Simulation summary

Zr2Ti3VN8 (Cm)
functional: DFT (PBEsol)
remark: doubtful: the cell and its end members may not have kept one structure
mixing energy relative to ZrTi₂N₄ and ZrV₂N₄ in the Cmcm structure: -13.34 meV atom⁻¹